Simulation summary

## Cu12Ga3Ir (P4/mmm)
SevenNet-0 (machine-learned potential) results
remark: without LO-TO splitting
highest phonon wavenumber at q = 0 (without LO–TO splitting): 217 cm-1

## Mo2W5 (R-3m)
DFT (PBEsol) results
remark: without LO-TO splitting
highest phonon wavenumber at q = 0 (without LO–TO splitting): 236 cm-1